Computed values

formula  system  functional  remark  result
a free-standing (110) film of 6 cation layers cut from monoclinic (P21/c) ZrO2  bare  r2SCAN+rVV10  not checked against measurements  spacing between cation layers 1 and 2 (counted from the surface, mean of both faces) 1.253 Å; spacing between cation layers 2 and 3 (counted from the surface, mean of both faces) 2.304 Å; spacing between cation layers 3 and 4 (counted from the surface, mean of both faces) 1.385 Å
Pca2_1 Hf₀.₅Zr₀.₅O₂ (011) slab in vacuum (8 cation layers)  polar axis c, Hf and Zr in alternate planes, at -1.5% biaxial strain, bare, faces named by its polarization as cut  r2SCAN+rVV10  not checked against measurements; the film left that phase as it relaxed, and what it became depends on the search  spacing between cation layers 1 and 2 (counted from the polarization's positive face) 1.181 Å; spacing between cation layers 2 and 3 (counted from the polarization's positive face) 2.496 Å; spacing between cation layers 3 and 4 (counted from the polarization's positive face) 1.324 Å; spacing between cation layers 4 and 5 (counted from the polarization's positive face) 2.399 Å; spacing between cation layers 5 and 6 (counted from the polarization's positive face) 1.325 Å; spacing between cation layers 6 and 7 (counted from the polarization's positive face) 2.496 Å